{"compound": "gaseous Si2⁺", "system": "quartet, cation of: disilicon", "method": "ωB97X-D3(BJ)", "partial charge per Si atom (Hirshfeld) [e]": 0.50, "Hirshfeld spin population per Si atom": 1.5}